First-principles data

zinc silicon nitride (P3m1, no. 156), Al substitutional on Si, under +1.2% of biaxial strain in the (0001) plane (on the ordered crystal's own axes), 1 in 9 by DFT (PBE) -> substitution energy -0.94 eV
Ti2Cl3Br3, Sn substitutional on Ti in a sheet, 1 in 8 by PET-OMat-S (machine-learned potential) -> substitution energy 1.75 eV
calcium diazenide (I4/mmm, no. 139), Sr substitutional on Ca, 1 in 8 by DFT (PBE) (remark: doubtful: it includes the strain energy of another functional's geometry) -> substitution energy 0.22 eV
InGaAl2Sb4 (P1), Zn substituting for Al (site 2 of 2), 1 in 8 by DFT (PBEsol) (remark: doubtful: it includes the strain energy of another functional's geometry) -> substitution energy 0.79 eV
GaAlP2 (P3m1), Hg substituting for Al, 1 in 9 by optB88-vdW (remark: doubtful: it includes the strain energy of another functional's geometry) -> substitution energy 3.03 eV
CaAgP (P-62m, no. 189), Cd substitutional on Ag, 1 in 9 by DFT (PBE) (remark: doubtful: it includes the strain energy of another functional's geometry) -> substitution energy 0.93 eV
W2Mo2SSe7 (P3m1), Bi substituting for W (site 2 of 2), 1 in 6 by TPSS (remark: doubtful: it includes the strain energy of another functional's geometry) -> substitution energy 4.61 eV
MgZn5O6 (P31m, no. 157), Cl substitutional on O (site 2 of 3), 1 in 18 by SevenNet-0 (machine-learned potential) -> substitution energy 1.94 eV
Hf2Au (I4/mmm, no. 139), Ti substitutional on Hf, under -0.75% of biaxial strain in the (001) plane, 1 in 18 by DFT (PBE) (remark: doubtful: it includes the strain energy of another functional's geometry) -> substitution energy 0.21 eV
AgNaBr2 (R-3m, no. 166), Se substitutional on Br, 1 in 14 by SevenNet-l3i5+D3(BJ) (machine-learned potential) -> substitution energy 1.76 eV
Sn2SbCl (R-3m), S substituting for Cl, 1 in 7 by MACE-MPA-0 (machine-learned potential) -> substitution energy 0.67 eV
Ga4B2P5Sb (P3m1), Zn substituting for Ga (site 2 of 4), 1 in 16 by DFT (PBE) (remark: doubtful) -> substitution energy 0.15 eV
TaNb3Se8 (P2/m, no. 10), Sb substitutional on Nb (site 1 of 2), 1 in 6 by PET-OMat-S (machine-learned potential) -> substitution energy 2.00 eV
VCoNiSi3 (R3m, no. 160), Ta substitutional on vanadium, 1 in 4 by WC (remark: doubtful: it includes the strain energy of another functional's geometry) -> substitution energy 0.24 eV
Mo5B2Si (Fmmm, no. 69), Zn substitutional on Si, 1 in 4 by DFT (PBEsol) -> substitution energy 1.67 eV
α-diplatinum silicide, Ge substitutional on Si, 1 in 8 by DFT (PBE) (remark: doubtful) -> substitution energy 1.03 eV
Zn2SSe (P3m1, no. 156), I substitutional on Se (site 2 of 2), 1 in 8 by DFT (PBEsol) -> substitution energy 1.97 eV
Sn2CGe (Cm, no. 8), Ga substitutional on Sn (next to 1 C), 1 in 18 by DFT (PBE) -> substitution energy -0.64 eV
cubic Laves phase TaCo2, Pt substitutional on Co, 1 in 16 by SevenNet-l3i5 (machine-learned potential) -> substitution energy -0.33 eV
WMoSe4 (P-6m2, no. 187), Sb substitutional on Mo, 1 in 4 by PET-OMat-S (machine-learned potential) (remark: doubtful: it includes the strain energy of another functional's geometry) -> substitution energy 4.54 eV
W2S2SeTe (P3m1, no. 156), Nb substitutional on W (next to 3 S and 3 Te), 1 in 8 by rev-vdW-DF2 -> substitution energy -0.96 eV
Mo4S3Se2Te3 (P3m1, no. 156), Fe substitutional on Mo (site 2 of 4), 1 in 12 by MACE-MPA-0+D3(BJ) (machine-learned potential) -> substitution energy 1.39 eV
Lu2Zn17 (R-3m, no. 166), Ga substitutional on Zn (10-fold site), 1 in 34 by DFT (PBEsol) -> substitution energy 0.22 eV
BiSb3Se6, Ti substitutional on Sb (site 1 of 3) in a sheet, 1 in 6 by r2SCAN meta-GGA -> substitution energy -2.39 eV
Zr3Ag (P4/mmm), Pd substituting for Ag, under -1% of biaxial strain in the (001) plane, 1 in 8 by PET-OMat-S (machine-learned potential) -> substitution energy -0.86 eV
HfZrC2 (R-3m), B substituting for C, 1 in 14 by DFT-LDA (remark: doubtful: it includes the strain energy of another functional's geometry) -> substitution energy 1.13 eV
wurtzite AlN (P63mc), O substituting for N, under +0.75% of biaxial strain in the (0001) plane, 1 in 18 by rSCAN (remark: doubtful: it includes the strain energy of another functional's geometry) -> substitution energy 0.66 eV
LaRu2Si2 (I4/mmm, no. 139), Ge substitutional on Si, 1 in 10 by DFT (PBEsol) -> substitution energy 0.51 eV
tetragonal Fe2B (I4/mcm), Co substituting for Fe, 1 in 16 by PET-OMat-S (machine-learned potential) -> substitution energy 0.06 eV
HfTa2C3 (P-3m1, no. 164), B substitutional on C (next to 3 Hf and 3 Ta), 1 in 12 by DFT (PBEsol) -> substitution energy 0.50 eV
α-silicon nitride (P31c, no. 159), O substitutional on N (site 3 of 4), 1 in 16 by PBE+D3(BJ) (remark: doubtful: it includes the strain energy of another functional's geometry) -> substitution energy 0.95 eV
Ge2SbGaTe4Se (P3m1, no. 156), Si substitutional on Sb, 1 in 4 by rVV10 (remark: doubtful) -> substitution energy 0.71 eV